According to PET-OMAD-S (machine-learned potential), In4AlGaP4Sb2 in Cm, no. 8 has a formation energy of -0.20 eV/atom.